Computed values

With HSE06 hybrid DFT, we obtain for Ru substituting for Co (next to 1 Cu, 1 In and 6 Sb) in In3Cu2Co2Sb3 (P3m1) (1 in 6) a D(E) averaged from about 0.4 eV below to about 0.4 eV above EF of 0.325 states/eV per atom.
Calculations on rhombohedral Al3 Ga2 In2 N7 (R3m, rhombohedral) with r2SCAN+D3(BJ) yield an E_form of -0.85 eV atom⁻¹.
Calculations on tetragonal Ga1 Ge1 Nb4 (P4/mcc, tetragonal) with PET-OMAD-S (machine-learned potential) (remark: without LO-TO splitting) yield a highest optical phonon frequency at Γ of 286 cm-1.
With HSE06 hybrid DFT, we obtain for the (100) surface of Mg3WRh4 (I4/mmm) (6.5 Å film) (remark: doubtful: it includes the strain energy of another functional's geometry) a surface energy per unit area of 1.96 J/m2.
With HSE06+D3(BJ), we obtain for v_Ga⁰ (site 1 of 4) in monoclinic Ga4 In4 Se1 Te7 (Pm, monoclinic) (32-atom cell, from the pure elements) (remark: doubtful: it includes the strain energy of another functional's geometry) a formation energy E_f of 2.22 eV.
Calculations on Ba2SrS3 (Immm) with PET-MAD-S 1.6 (machine-learned potential) yield an E_form of -2.48 eV atom⁻¹.
Calculations on Te substituting for Po in Sr2MgPoO6 (C2/m) (1 in 4) with DFT (PBEsol) (remark: doubtful: the cell isn't fully relaxed) yield an energy of substitution of -2.30 eV.
Calculations on an orthorhombic Ca1 P1 Pt1(110) slab (Pmc2₁, orthorhombic) (7.7 Å film) with r2SCAN meta-GGA yield an ionization energy of 3.42 eV.
With mTASK, we obtain for trigonal Al4 Cu5 Ni1 (P3m1, trigonal) a D(E) averaged from about 0.4 eV below to about 0.4 eV above EF of 0.421 states/eV per atom.
With DFT-LDA, we obtain for the (110) surface of V2FeGa (Ama2) (9.3 Å film) a D(E) averaged from about 0.2 eV below to about 0.2 eV above EF of 1.032 states/eV per atom.
With DFT (PBEsol), we obtain for BaZnAl3 (I-4m2) an E_form of -0.23 eV atom⁻¹.
Calculations on a tetragonal Al1 Zn1 Zr2(100) slab (I4/mmm, tetragonal) (8.6 Å film) with HSE06 hybrid DFT yield a D(E) averaged from about 0.2 eV below to about 0.2 eV above EF of 0.730 states/eV per atom.
Calculations on a neutral O interstitial in Cu4BiP10 (R3m) (30-atom cell) with HSE06 hybrid DFT yield a D(E) averaged from about 0.4 eV below to about 0.4 eV above EF of 0.022 states/eV per atom.
With RS-DDH, we obtain for Ag_W in monoclinic SrWO₄ (strontium tungstate) (C2/c, monoclinic) (1 in 4) a calculated width of the largest electronic gap close to EF of 3.768 eV, a calculated energy of the lowest unoccupied state relative to the highest occupied state of 3.768 eV, a net magnetic moment of the simulation cell (spin only) of 3 μ_B and a largest local magnetic moment (spin contribution) of 0.804 μ_B.
Calculations on monoclinic Mo7 W5 (P2/m, monoclinic) with mBEEF yield a D(E) averaged from about 0.4 eV below to about 0.4 eV above EF of 0.552 states/eV per atom.
Calculations on Pt_Co⁰ in tetragonal Co1 Mn6 Pt1 (P4/mmm, tetragonal) (32-atom cell, from the pure elements) with MACE-MPA-0 (machine-learned potential) yield a formation energy E_f of -0.31 eV.